* Hf2GaC (space group P63/mmc): Ziman's formula (on r²SCAN's electron-phonon coupling, with PBEsol's spin-orbit correction) phonon-limited TCR at room temperature (r2SCAN, including any SOC correction) 0.372 % per K
* Y5Ni2Bi (space group I4/mcm): Ziman's formula (on r²SCAN's electron-phonon coupling, with PBEsol's spin-orbit correction) phonon-limited TCR at room temperature (r2SCAN, including any SOC correction) 0.341 % per K
* LuPdGa (space group Pnma): Ziman's formula (on r²SCAN's electron-phonon coupling, with PBEsol's spin-orbit correction) phonon-limited TCR at room temperature (r2SCAN, including any SOC correction) 0.345 % per K
* HfReSi (space group P-62m): Ziman's formula (on r²SCAN's electron-phonon coupling, with PBEsol's spin-orbit correction) phonon-limited TCR at room temperature (r2SCAN, including any SOC correction) 0.384 % per K
* YRe2 (space group P63/mmc): Ziman's formula (on r²SCAN's electron-phonon coupling, with PBEsol's spin-orbit correction) phonon-limited TCR at room temperature (r2SCAN, including any SOC correction) 0.352 % per K
* TiW3 (space group Fm-3m): Ziman's formula (on r²SCAN's electron-phonon coupling, with PBEsol's spin-orbit correction) phonon-limited TCR at room temperature (r2SCAN, including any SOC correction) 0.376 % per K
* V2IrC (space group P63/mmc): Ziman's formula (on r²SCAN's electron-phonon coupling, with PBEsol's spin-orbit correction) phonon-limited TCR at room temperature (r2SCAN, including any SOC correction) 0.406 % per K
* NbIrSi (space group Pnma): Ziman's formula (on r²SCAN's electron-phonon coupling, with PBEsol's spin-orbit correction) phonon-limited TCR at room temperature (r2SCAN, including any SOC correction) 0.377 % per K
* rock-salt ThN (space group Fm-3m): Ziman's formula (on r²SCAN's electron-phonon coupling, with PBEsol's spin-orbit correction) phonon-limited TCR at room temperature (r2SCAN, including any SOC correction) 0.391 % per K
* Hf2GaN (space group P63/mmc): Ziman's formula (on r²SCAN's electron-phonon coupling, with PBEsol's spin-orbit correction) phonon-limited TCR at room temperature (r2SCAN, including any SOC correction) 0.377 % per K
* Hf2Ti3C4 (space group C2/m): Ziman's formula (on r²SCAN's electron-phonon coupling, with PBEsol's spin-orbit correction) phonon-limited TCR at room temperature (r2SCAN, including any SOC correction) 0.498 % per K
* Ta5As4 (space group I4/m): Ziman's formula (on r²SCAN's electron-phonon coupling, with PBEsol's spin-orbit correction) phonon-limited TCR at room temperature (r2SCAN, including any SOC correction) 0.363 % per K
* ReSi (space group P213): Ziman's formula (on r²SCAN's electron-phonon coupling, with PBEsol's spin-orbit correction) phonon-limited TCR at room temperature (r2SCAN, including any SOC correction) 0.364 % per K
* ScIn2Te4 (space group R-3m): Ziman's formula (on r²SCAN's electron-phonon coupling, with PBEsol's spin-orbit correction) phonon-limited TCR at room temperature (r2SCAN, including any SOC correction) 0.341 % per K
* SrPt3As (space group P4mm): Ziman's formula (on r²SCAN's electron-phonon coupling, with PBEsol's spin-orbit correction) phonon-limited TCR at room temperature (r2SCAN, including any SOC correction) 0.344 % per K
* Pt4Au5 (space group I4/mmm): Ziman's formula (on r²SCAN's electron-phonon coupling, with PBEsol's spin-orbit correction) phonon-limited TCR at room temperature (r2SCAN, including any SOC correction) 0.344 % per K
* Ti3PbN (space group Cmcm): Ziman's formula (on r²SCAN's electron-phonon coupling, with PBEsol's spin-orbit correction) phonon-limited TCR at room temperature (r2SCAN, including any SOC correction) 0.389 % per K
* SrRhSn3 (space group I4mm): Ziman's formula (on r²SCAN's electron-phonon coupling, with PBEsol's spin-orbit correction) phonon-limited TCR at room temperature (r2SCAN, including any SOC correction) 0.346 % per K
* HgCd2 (space group I4/mmm): Ziman's formula (on r²SCAN's electron-phonon coupling, with PBEsol's spin-orbit correction) phonon-limited TCR at room temperature (r2SCAN, including any SOC correction) 0.336 % per K
* LaPtGe (space group I41md): Ziman's formula (on r²SCAN's electron-phonon coupling, with PBEsol's spin-orbit correction) phonon-limited TCR at room temperature (r2SCAN, including any SOC correction) 0.344 % per K
* ReAl (space group P4/nmm): Ziman's formula (on r²SCAN's electron-phonon coupling, with PBEsol's spin-orbit correction) phonon-limited TCR at room temperature (r2SCAN, including any SOC correction) 0.379 % per K
* ScHf3N (space group Pmn21): Ziman's formula (on r²SCAN's electron-phonon coupling, with PBEsol's spin-orbit correction) phonon-limited TCR at room temperature (r2SCAN, including any SOC correction) 0.374 % per K
* Nb3Mo3SnSi (space group R3): Ziman's formula (on r²SCAN's electron-phonon coupling, with PBEsol's spin-orbit correction) phonon-limited TCR at room temperature (r2SCAN, including any SOC correction) 0.377 % per K
* SrPd2Au4 (space group I4/mmm): Ziman's formula (on r²SCAN's electron-phonon coupling, with PBEsol's spin-orbit correction) phonon-limited TCR at room temperature (r2SCAN, including any SOC correction) 0.344 % per K